Calculated properties

Calculations on NbO (niobium oxide) in Pm-3m ((110) in-plane biaxial strain of +2%) with r2SCAN meta-GGA yield a min. optical phonon freq. at Γ (imag. as negative) of 101.0 1/cm.
With r2SCAN meta-GGA, we obtain for CsInSe2 (cesium indium selenide) in C2/c a low-frequency dielectric constant of 8.8.
Calculations on Cu2ZnSiS2Se2 in Fmm2 (-2% biaxial strain in the (001) plane) with DFT (PBEsol) yield a calculated bandgap energy of 0.88 eV.
Calculations on Ru4RhAl5 intermetallic in P4/mmm with DFT (PBEsol) yield a c33 of 350.4 GPa, a c44 of 129.2 GPa, a Poisson's ratio ν_H in the Hill approximation of 0.276, a speed of sound (longitudinal, polycrystalline) of 6.776 km s⁻¹, a S-wave velocity of the polycrystalline material of 3.767 km s⁻¹ and an elastic Debye temperature θ_D of 529.1 K.
With DFT (PBEsol), we obtain for BaBeSi in Pnma a bulk modulus B of 41 GPa.
Calculations on GeSe2 in C2221 (lattice fixed to that of SiSe2) with DD-r2SCANH yield a calculated smallest direct gap of 2.424 eV. Experimentally, unstrained GeSe2 (P21/c) has a band gap of 2.5 eV (crystalline).
With MACE-MPA-0 (machine-learned potential), we obtain for BaO9Sn2Sr2Ti in P3m1 (remark: without LO-TO splitting) a highest phonon wavenumber at q = 0 (without LO–TO splitting) of 750 1/cm.
Calculations on Mg4SSe3 in Amm2 with DFT (PBEsol) yield a heat of formation of -1.26 eV/atom.
With DFT (PBEsol), we obtain for MgAl2Te4 (magnesium aluminum telluride) in P4/nbm a min. optical phonon freq. at Γ (imag. as negative) of -69.58 1/cm.
Calculations on Li3Ga intermetallic in Fm-3m ((110) in-plane biaxial strain of -2.4%) with HSEsol (remark: without LO-TO splitting) yield a highest phonon wavenumber at q = 0 (without LO–TO splitting) of 425 1/cm.
With DFT (PBEsol), we obtain for In6WO12 (indium tungsten oxide) in R-3 ((0001) in-plane biaxial strain of +1.5%) a min. optical phonon freq. at Γ (imag. as negative) of 80.67 1/cm, a direction-averaged optical dielectric constant of 5.506, an isotropically averaged refractive index n(λ → ∞) of 2.346 and a birefringence Δn (n_e − n_o) of -0.067.
Calculations on NaAlS2 (sodium aluminum sulfide) in R3m with PET-MAD-S 1.6 (machine-learned potential) yield a bulk modulus B of 62 GPa.
Calculations on Ti2SiGeTe2 in P-4m2 with DFT (PBEsol) yield a ρ of 6.679 g/cm^3, an average nearest-neighbor distance of 2.682 Å, an avg. distance from Ge to its 8 NNs of 2.626 Å and an avg. distance from Si to its 8 NNs of 2.626 Å.
Calculations on Pb2ZnI6 (lead zinc iodide) in P-31m with PET-OMAD-S+D3(BJ) (machine-learned potential) (remark: without LO-TO splitting) yield a highest phonon wavenumber at q = 0 (without LO–TO splitting) of 130 1/cm.
With DFT (PBEsol), we obtain for Zr2TiNbGe2 in P-4m2 an electrical resistivity at 300 K of 30.7 μΩ cm.
With r2SCAN+SOC, we obtain for VMoN (vanadium molybdenum nitride) in Imma (lattice fixed to that of TiMoN) an average DOS within approximately ±0.2 eV of the Fermi level of 0.545 states/eV per atom.
With r2SCAN meta-GGA, we obtain for Al2WO6 (aluminum tungsten oxide) in P-31m a length of lattice vector a of 4.755 Å, a lattice parameter c of 4.274 Å, a ρ of 6.623 g/cm^3, an average nearest-neighbor distance of 1.897 Å, a shortest Al–X distance (X in the first shell) of 1.894 Å and a longest Al bond length in the first coordination shell of 1.894 Å.
Calculations on Zn4OTe2S in P-42m with SevenNet-0 (machine-learned potential) yield a bulk modulus B of 59 GPa.
With r2SCAN meta-GGA, we obtain for Au2HPS4 in P1 a longest H bond length in the first coordination shell of 1.351 Å.
With optPBE-vdW, we obtain for TaTiMo2 in Cmmm (on the lattice of TaWMo2) an average DOS within approximately ±0.2 eV of the Fermi level of 1.177 states/eV per atom and a mean Fermi speed of 3.882 10⁵ m/s.
With MS2, we obtain for YZn2GaAl in Imm2 an average DOS within approximately ±0.2 eV of the Fermi level of 0.192 states/eV per atom.
With HSE06 hybrid DFT, we obtain for RbLiSnCl6 (rubidium lithium tin chloride) in P312 (ε_biax = +1.6% in the (0001) plane, all other strains zero) a calculated smallest direct gap of 4.488 eV, a strain energy of 1.643 meV per atom and an average in-plane stress (σ_xx + σ_yy)/2 (tensile > 0) of 0.517 GPa.
With r2SCAN meta-GGA, we obtain for RbScTe2 (rubidium scandium telluride) in R-3m (+1% strain along the [1-100] axis, no transverse cell relaxation) (remark: without LO-TO splitting) a highest phonon wavenumber at q = 0 (without LO–TO splitting) of 232 1/cm.
Calculations on corundum-type Ga2O3 with HSE06 hybrid DFT yield a heat of formation of -1.93 eV/atom. As measured, Ga2O3 (β, monoclinic, C2/m) has a formation enthalpy of -1089.1 kJ/mol.
Calculations on Ta2NiIrPt2Zn2 in C222 (-0.8% biaxial strain in the (001) plane) with DFT (PBEsol) yield a min. optical phonon freq. at Γ (imag. as negative) of 71.19 1/cm.
Calculations on Ta2Nb2C3 (tantalum niobium carbide) in R3m with HSE06 hybrid DFT yield a calculated bandgap energy of 0.00 eV.
Calculations on InAl4SbAs4 in Imm2 with r2SCAN+D3(BJ)-ATM yield a direction-averaged optical dielectric constant of 9.336 and an isotropically averaged refractive index n(λ → ∞) of 3.055.
With r2SCAN+SOC, we obtain for TaRhPt intermetallic in Imm2 an average DOS within approximately ±0.2 eV of the Fermi level of 0.629 states/eV per atom and a mean Fermi speed of 4.540 10⁵ m/s.
With DFT (PBEsol), we obtain for TiV2Ga4 intermetallic in I4/mmm a calculated bandgap energy of 0.00 eV.
Calculations on FeCd2Ag in P4/mmm (+2% biaxial strain in the (001) plane) with DFT (PBEsol) yield a min. optical phonon freq. at Γ (imag. as negative) of 86.67 1/cm.
Calculations on Br5Cs2IZr in I4mm with DFT (PBEsol) (remark: doubtful) yield a CBM effective mass of 1.35 m_0.
Calculations on KAg2YCl6 in R-3 (on the lattice of KAg2BiCl6) with r2SCAN meta-GGA yield a calculated bandgap energy of 3.72 eV.